Calculated properties

Within DFT (r2SCAN), ScMg4Zn7 (space group P3m1) is found to have a ρλ along the worst axis of 19.5 ×10⁻¹⁶ Ω m².

C20H16Cd2N10O16 (space group P-1) was studied in r²SCAN+rVV10, where its average QTAIM charge of Cd equals 1.42 e, its average QTAIM charge of C equals 0.58 e, its average QTAIM charge of O equals -0.88 e, its average QTAIM charge of N equals -0.46 e and its average QTAIM charge of H equals 0.27 e.

Within DFT (r2SCAN), Mg3Al4 (space group R-3m) is found to have an elastic constant C11 of 92.0 GPa, an elastic constant C12 of 59.2 GPa, an elastic constant C13 of 26.8 GPa, an elastic constant C33 of 60.8 GPa, an elastic constant C44 of 24.9 GPa and an elastic constant C14 of 11.1 GPa.

CrB-type HfAl (space group Cmcm) was studied in DFT (r2SCAN), where its average Bader volume of Hf equals 17.7 Å³ and its average Bader volume of Al equals 19.8 Å³.